Computed values

| compound | space group | system | theory | remark | result |
|---|---|---|---|---|---|
| hexagonal NiTe | - | - | r2SCAN+rVV10 | - | DOS within ~0.2 eV of EF 0.589 states/eV per atom; average band velocity magnitude at EF 5.025 10⁵ m/s |
| rock-salt TaN | - | - | r2SCAN | - | DOS within ~0.2 eV of EF 0.364 states/eV per atom; average band velocity magnitude at EF 10.29 10⁵ m/s |
| FeB-type YPt | Pnma | - | WC+SOC | - | DOS within ~0.2 eV of EF 0.599 states/eV per atom |
| TaCo2 | Fd-3m | - | r2SCAN | - | DOS within ~0.2 eV of EF 0.866 states/eV per atom; spin polarisation of the electronic states near the Fermi level 11.76 %; largest local spin magnetic moment μ_spin 1.422 μ_B |
| PbHgTe2 | R-3m | at 2 GPa | LAK | - | DOS within ~0.2 eV of EF 0.314 states/eV per atom; average band velocity magnitude at EF 6.611 10⁵ m/s |
| CdSiN2 | P-6m2 | - | revTPSS | - | DOS within ~0.2 eV of EF 0.456 states/eV per atom; average band velocity magnitude at EF 4.104 10⁵ m/s |
| Ge3C | P3m1 | - | WC | - | DOS within ~0.2 eV of EF 0.144 states/eV per atom |
| Au3Ag2In2Sn3 | Pm | at 1.5 GPa | WC | - | DOS within ~0.2 eV of EF 0.382 states/eV per atom |
| B2 NiGa | Pm-3m | - | PBEsol | - | DOS within ~0.2 eV of EF 0.428 states/eV per atom; average band velocity magnitude at EF 6.955 10⁵ m/s |
| TiNb2MoN4 | P3m1 | -0.5% (11-20) biaxial strain | optB88-vdW | - | DOS within ~0.2 eV of EF 0.411 states/eV per atom |
| GaInBi2 | P3m1 | - | LDA | doubtful | DOS within ~0.2 eV of EF 0.088 states/eV per atom |
| CuPt-ordered Ga2AsSb | R3m | -2.25% biaxial strain in the (0001) plane, other dimensions held | r2SCAN | - | DOS within ~0.2 eV of EF 0.008 states/eV per atom; elastic strain energy 13.60 meV/atom; average in-plane stress (σxx + σyy)/2 (tensile > 0) -3.825 GPa |